Simulation summary

1. Ta2VB4 (001) [Immm, No. 71]: DFT (r2SCAN) vacuum work function 4.3 eV
2. Pt2SbTe3 [P-3m1]: DFT (r2SCAN) magnetization M 0.0 μ_B/atom
3. VGaGe [Fdd2], (001) surface: DFT (r2SCAN) surface formation energy 1.5 J/m2
4. Al2CmN3 [Cmc2_1, No. 36]: DFT (r2SCAN) ΔHf -1.5 eV per atom